tetragonal GeSi2(110) (I4_1/amd), 8.3-Å-thick slab passivated with hydrogen; HSE06 hybrid DFT; ionization potential 5.4 eV
Mg5STe4 (I-4m2), (100) surface, 9.0 Å film; DFT (PBEsol) (remark: doubtful: the cells may differ in a second way, such as a distortion that only some of them made, so their differences needn't come from the stated change); ionization potential 5.8 eV
orthorhombic Cl5Cs2IrO(001) (Cmcm), slab thickness = 4.3 Å; DFT (PBEsol); ionization potential 6.1 eV
orthorhombic Al2As3In(100) (Cmc2_1), slab thickness = 12.3 Å; HSE12s; ionization potential 5.9 eV
In2SSe2, ultrathin sheet; HISS; ionization potential 7.1 eV
NaAlF4 (Cmcm), (110) surface, 7.1 Å film; HSE06 hybrid DFT; ionization potential 9.8 eV
PS4Sc, lead dopant on a scandium site (Pb(Sc)) in a sheet, site fraction 1/6; optPBE-vdW; ionization potential 6.5 eV
trigonal AlAs6In5(10-10) (P31m), slab thickness = 6.4 Å; r²SCAN+D3(BJ); ionization potential 5.4 eV